First-principles data

Crystal, Symmetry, Theory, Result
La2AuCu, P4/mmm, PET-OMat-S (machine-learned potential), shear modulus (Hill average) 20.18 GPa; Young's modulus (Hill average) 54.24 GPa; elastic constant C11 93.02 GPa; elastic constant C12 40.50 GPa; elastic constant C13 41.60 GPa; elastic constant C33 87.42 GPa
In₂Ga₄AsP₃Bi₂, "C2, monoclinic", PET-OMAD-S (machine-learned potential), shear modulus (Hill average) 22.64 GPa; Young's modulus (Hill average) 59.89 GPa; highest zone-centre vibration of the computed cell 326.3 cm⁻¹; Poisson's ratio (Hill average) 0.323; longitudinal speed of sound in a polycrystal 3.827 km/s; transverse speed of sound in a polycrystal 1.957 km/s
CsK₂InCl₆, "R3, rhombohedral", DFT (LDA), shear modulus (Hill average) 5.16 GPa; Young's modulus (Hill average) 14.22 GPa; elastic constant C11 30.56 GPa; elastic constant C12 21.14 GPa; elastic constant C13 14.95 GPa
PdCuBiO, "P4/nmm, tetragonal", MACE-MPA-0 (machine-learned potential), shear modulus (Hill average) 18.29 GPa; Young's modulus (Hill average) 49.70 GPa; elastic constant C11 115.6 GPa; elastic constant C12 66.96 GPa; elastic constant C13 37.91 GPa; elastic constant C33 59.75 GPa
La₂SbAs, "R3̄m, rhombohedral", PET-OMAD-S (machine-learned potential), shear modulus (Hill average) 25.88 GPa; Young's modulus (Hill average) 68.43 GPa; elastic constant C11 94.59 GPa; elastic constant C12 48.12 GPa; elastic constant C13 50.95 GPa; elastic constant C33 87.31 GPa
HgTl₂PbBr₄, "C2/m, monoclinic", PET-OMat-S (machine-learned potential), shear modulus (Hill average) 4.97 GPa; Young's modulus (Hill average) 12.79 GPa; Poisson's ratio (Hill average) 0.287; longitudinal speed of sound in a polycrystal 1.621 km/s; transverse speed of sound in a polycrystal 0.885 km/s; elastic Debye temperature 88.06 K
BeLiAgGeS4, I-4, PET-MAD-S 1.6 (machine-learned potential), shear modulus (Hill average) 26.83 GPa; Young's modulus (Hill average) 69.93 GPa; elastic constant C11 81.78 GPa; elastic constant C12 55.05 GPa; elastic constant C13 41.53 GPa; elastic constant C33 93.46 GPa
Fr3TeS, P-6, PET-MAD-S 1.6 (machine-learned potential), shear modulus (Hill average) 5.41 GPa; Young's modulus (Hill average) 14.33 GPa; elastic constant C11 17.32 GPa; elastic constant C12 11.03 GPa; elastic constant C13 10.69 GPa; elastic constant C33 23.54 GPa
Cd₃Zn₂S₄Te, "R3m, rhombohedral", PET-MAD-S 1.6 (machine-learned potential), shear modulus (Hill average) 19.36 GPa; Young's modulus (Hill average) 52.35 GPa; elastic constant C11 88.56 GPa; elastic constant C12 43.67 GPa; elastic constant C13 40.63 GPa; elastic constant C33 104.3 GPa
In₂Al₃As₃Sb₂, "Imm2, orthorhombic", SevenNet-0 (machine-learned potential), shear modulus (Hill average) 18.48 GPa; Young's modulus (Hill average) 49.40 GPa; Poisson's ratio (Hill average) 0.336; Vickers hardness (empirical estimate) 2.791 GPa; longitudinal speed of sound in a polycrystal 4.048 km/s; transverse speed of sound in a polycrystal 2.010 km/s
Cs₃KH₄O₄, "P1, triclinic", DFT-r2SCAN, shear modulus (Hill average) 10.61 GPa; Young's modulus (Hill average) 27.29 GPa; highest zone-centre vibration of the computed cell 3651 cm⁻¹; energy of mixing from CsHO and KHO in the Cmc21 structure 16.18 meV/atom; Poisson's ratio (Hill average) 0.286; longitudinal speed of sound in a polycrystal 2.986 km/s
Pt₂In₂Sn, "P3̄m1, trigonal", PET-MAD-S 1.6 (machine-learned potential), shear modulus (Hill average) 26.65 GPa; Young's modulus (Hill average) 73.47 GPa; elastic constant C11 142.1 GPa; elastic constant C12 88.30 GPa; elastic constant C13 83.21 GPa; elastic constant C33 117.2 GPa